How well do first-principles methods describe cubic SrZrO3?

Lattice constant a: calculated: r2SCAN meta-GGA 4.15 Å; DFT-LDA 4.103 Å; GGA-PBE 4.173 Å; GGA-PBEsol 4.13 Å | experiment: 4.154 Å (cubic perovskite)
Density: calculated: DFT-LDA 5.453 g/cm³; r2SCAN meta-GGA 5.28 g/cm³; GGA-PBEsol 5.346 g/cm³; GGA-PBE 5.185 g/cm³; r2SCAN+rVV10 5.32 g/cm³; PBE0 5.32 g/cm³; HSE06 hybrid DFT 5.32 g/cm³ | experiment: 5.48 g/cm³ (cubic perovskite, pycnometry)